Computed values

formula; space group; theory; result
TiTaNbAl5; P4/mmm, #123; AM05; E_f -0.34 eV/atom
Ti3Mo3IrAl; R3, #146; DFT-LDA; volume per atom 14.8 A^3/atom